MnTiO2(OH)2 [Fdd2, No. 43] by HSE06 hybrid DFT → average altermagnetic splitting ⟨ΔE⟩ from HSE06 0.031 eV
Ta2VBi [P-3m1, No. 164] by r²SCAN+rVV10 → net magnetization 0.00 μ_B/atom
LiSr3MoO6 [C2/c, No. 15] by r2SCAN meta-GGA → shear modulus μ 39 GPa, E 103 GPa
SrNi4Si [P4/nmm, No. 129] by r2SCAN meta-GGA → maximum local magnetic moment 0.13 μB, magnetization 0.00 T, magnitude of the spin polarization at the Fermi level 0.00 %, min(E_non-FM) − EFM -8 meV per magnetic atom